crystal; system; method; remark; result
reaction between H2O2 and Ga(OH)2(NHGaCl2(H2O))(H2O) in water yielding GaCl2(OOH)(H2O) and Ga(OH)2(NH2)(H2O); undissociated molecules at 1 mol/L in pure water, no explicit solvent; DLPNO-CCSD(T)/CBS//B3LYP-D4 plus ωB97M-V/SMD solvation; checked against only a few measurements; reaction free energy at 25 °C 9.0 kJ/mol
reaction HOCl + GeH3(GeH3) → HCl + GeH2(OH)(GeH3) in aqueous solution; undissociated molecules at 1 mol/L in pure water, no explicit solvent; ωB97M-V/SMD//B3LYP-D4; checked against only a few measurements; "reaction free energy at 25 °C -268.6 kJ/mol; electronic reaction energy -275.1 kJ/mol"
the aqueous reaction H2O2 + SiH2(OH)(SiH3) → H2O + SiH(OH)2(SiH3); undissociated molecules at 1 mol/L in pure water, no explicit solvent; r2SCAN-D4/SMD//B3LYP-D4; checked against only a few measurements; reaction free energy at 25 °C -431.9 kJ/mol
the aqueous reaction HCl + Cd(OH)(SH)(H2O)2 → H2S + CdCl(OH)(H2O)2; undissociated molecules at 1 mol/L in pure water, no explicit solvent; ωB97M-V/SMD//B3LYP-D4; checked against only a few measurements; "reaction free energy at 25 °C -46.6 kJ/mol; electronic reaction energy -48.2 kJ/mol"
reaction NH2OH + SiH(OH)3 → Si(OH)3(ONH2) + H2 in aqueous solution; undissociated molecules at 1 mol/L in pure water, no explicit solvent; r2SCAN-D4/SMD//B3LYP-D4; checked against only a few measurements; reaction free energy at 25 °C -81.6 kJ/mol
reaction HOCl + SiH3(GeH3) → HCl + SiH2(OH)(GeH3) in aqueous solution; undissociated molecules at 1 mol/L in pure water, no explicit solvent; r2SCAN-D4/SMD//B3LYP-D4; checked against only a few measurements; reaction free energy at 25 °C -321.5 kJ/mol
reaction HBr + AlCl2(SbH2)(H2O) → AlBrCl2(H2O) + SbH3 in aqueous solution; undissociated molecules at 1 mol/L in pure water, no explicit solvent; PBE0-D3(BJ)/SMD//B3LYP-D4; checked against only a few measurements; reaction free energy at 25 °C -99.5 kJ/mol
aqueous reaction HF + Si(OH)3(Si(OH)3) → SiH(OH)3 + SiF(OH)3; undissociated molecules at 1 mol/L in pure water, no explicit solvent; ωB97M-V/C-PCM//B3LYP-D4; checked against only a few measurements; reaction free energy at 25 °C -179.1 kJ/mol
reaction HF + Si(OH)3(CF3) → CHF3 + SiF(OH)3 in aqueous solution; undissociated molecules at 1 mol/L in pure water, no explicit solvent; ωB97M-V/C-PCM//B3LYP-D4; checked against only a few measurements; reaction free energy at 25 °C -168.3 kJ/mol
the aqueous reaction HF + Ga(OH)2(NHGaF(OH)(H2O))(H2O) → Ga(OH)2(NH2)(H2O) + GaF2(OH)(H2O); undissociated molecules at 1 mol/L in pure water, no explicit solvent; ωB97M-V/C-PCM//B3LYP-D4; checked against only a few measurements; reaction free energy at 25 °C -31.4 kJ/mol
the aqueous reaction CH3C(O)OOH + H16GeOSi9 (SMILES [OH][Ge]12[SiH2][SiH]3[SiH2][SiH]([SiH2][SiH]([SiH2]3)[SiH2]1)[SiH2]2) → CH3COOH + H16GeO2Si9 (SMILES [OH][Ge]12[O][SiH2][SiH]3[SiH2][SiH]([SiH2][SiH]([SiH2]3)[SiH2]1)[SiH2]2); undissociated molecules at 1 mol/L in pure water, no explicit solvent; LC-ωPBE-D3(BJ)/SMD//B3LYP-D4; checked against only a few measurements; reaction free energy at 25 °C -418.6 kJ/mol
reaction SiF3(CH2NH2) + H2O → CH3(NH2) + SiF3(OH) in aqueous solution; undissociated molecules at 1 mol/L in pure water, no explicit solvent; LC-ωPBE-D3(BJ)/SMD//B3LYP-D4; checked against only a few measurements; reaction free energy at 25 °C -99.3 kJ/mol
aqueous-phase reaction between HF and SiF3(Si(GeH3)2(SiH3)) producing SiF4 and SiH(GeH3)2(SiH3); undissociated molecules at 1 mol/L in pure water, no explicit solvent; ωB97M-V/C-PCM//B3LYP-D4; checked against only a few measurements; reaction free energy at 25 °C -121.8 kJ/mol
the aqueous reaction S(O)2(OH)(OOH) + SiH(SiH3)2(OSiH3) → H2SO4 + Si(OH)(SiH3)2(OSiH3); undissociated molecules at 1 mol/L in pure water, no explicit solvent; DLPNO-CCSD(T)/CBS//B3LYP-D4 plus ωB97M-V/SMD solvation; checked against only a few measurements; reaction free energy at 25 °C -461.6 kJ/mol
reaction HBr + AlCl2(PH2)(H2O) → PH3 + AlBrCl2(H2O) in aqueous solution; undissociated molecules at 1 mol/L in pure water, no explicit solvent; PBE0-D3(BJ)/SMD//B3LYP-D4; checked against only a few measurements; reaction free energy at 25 °C -106.8 kJ/mol
reaction SiF2(OH)(CH3) + H2O2 → SiF2(OH)(OCH3) + H2O in aqueous solution; undissociated molecules at 1 mol/L in pure water, no explicit solvent; ωB97M-V/C-PCM//B3LYP-D4; checked against only a few measurements; reaction free energy at 25 °C -317.6 kJ/mol
the aqueous reaction H3PO4 + Cd(OH)(SeH)(H2O)2 → P(O)(OH)2(OCd(OH)(H2O)2) + SeH2; undissociated molecules at 1 mol/L in pure water, no explicit solvent; ωB97M-V/SMD//B3LYP-D4; checked against only a few measurements; "reaction free energy at 25 °C 7.7 kJ/mol; electronic reaction energy -12.0 kJ/mol"
aqueous-phase reaction between H2O and Mo(O)2(OH)(NHMo(O)2(OH)) producing Mo(O)2(OH)(NH2) and Mo(O)2(OH)2; undissociated molecules at 1 mol/L in pure water, no explicit solvent; ωB97M-V/SMD//B3LYP-D4; checked against only a few measurements; "reaction free energy at 25 °C -64.9 kJ/mol; electronic reaction energy -55.6 kJ/mol"
reaction H2O + Ge(OH)(GeH3)2(OGeH3) → GeH3(OH) + Ge(OH)2(GeH3)2 in aqueous solution; undissociated molecules at 1 mol/L in pure water, no explicit solvent; DLPNO-CCSD(T)/CBS//B3LYP-D4 plus ωB97M-V/SMD solvation; checked against only a few measurements; reaction free energy at 25 °C -2.5 kJ/mol
reaction HF + Si(OH)3(OGeF3) → Si(OH)4 + GeF4 in aqueous solution; undissociated molecules at 1 mol/L in pure water, no explicit solvent; DLPNO-CCSD(T)/CBS//B3LYP-D4 plus ωB97M-V/SMD solvation; "checked against only a few measurements; the continuum hydrates HF too weakly"; reaction free energy at 25 °C -2.5 kJ/mol
aqueous-phase reaction between H2O and W(O)2(OH)(NHW(O)2(OH)) producing W(O)2(OH)(NH2) and W(O)2(OH)2; undissociated molecules at 1 mol/L in pure water, no explicit solvent; LC-ωPBE-D3(BJ)/SMD//B3LYP-D4; checked against only a few measurements; reaction free energy at 25 °C -50.9 kJ/mol
aqueous reaction H7FO6Si5 (SMILES F[Si]12O[SiH2]O[SiH](O[SiH2]O1)O[SiH2]O2) + H3PO4 → H10FO10PSi5 (SMILES O=P(O)(O)O[Si]1(F)O[SiH2]O[SiH](O[SiH2]O)O[SiH2]O1); undissociated molecules at 1 mol/L in pure water, no explicit solvent; PBE0-D3(BJ)/SMD//B3LYP-D4; checked against only a few measurements; reaction free energy at 25 °C 11.5 kJ/mol
reaction H2O + Si(OH)3(SiH2SiH3) → Si(OH)4 + Si2H6 in aqueous solution; undissociated molecules at 1 mol/L in pure water, no explicit solvent; ωB97M-V/C-PCM//B3LYP-D4; checked against only a few measurements; reaction free energy at 25 °C -130.4 kJ/mol
reaction between CH3C(O)OOH and SiF3(Si(GeH3)(SiH3)2) forming CH3COOH and SiF3(OSi(GeH3)(SiH3)2) in aqueous solution; undissociated molecules at 1 mol/L in pure water, no explicit solvent; LC-ωPBE-D3(BJ)/SMD//B3LYP-D4; checked against only a few measurements; reaction free energy at 25 °C -492.6 kJ/mol